PBEsol+D3(BJ) predicts that MgO(110) surface (10.5 Å thick film) has a surface energy of 3.06 J m⁻². In experiments on MgO (Fm-3m), the mean surface energy is 1 J/m² (298 K, in vacuum).